{"compound": "ordered Cs0.5Na0.5O", "space_group": "Pmmn", "method": "DFT-r2SCAN", "first-step weight loss due to O2 release [%]": 4.3}
{"compound": "Sr3OsO6", "space_group": "P2_1/c", "method": "DFT-r2SCAN", "first-step weight loss due to O2 release [%]": 8.7}
{"compound": "BaCrO4", "space_group": "I41/a", "method": "DFT-r2SCAN", "first-step weight loss due to O2 release [%]": 5.3}
{"compound": "potassium plumbate", "space_group": "Pnma", "method": "DFT-r2SCAN", "first-step weight loss due to O2 release [%]": 3.2}
{"compound": "K5TlO4", "space_group": "Pmmn", "method": "DFT-r2SCAN", "first-step weight loss due to O2 release [%]": 3.4}